Computed values

Ca4PtAg3 in Pm, #6
functional: r2SCAN
formation energy from the elements: -0.49 eV per atom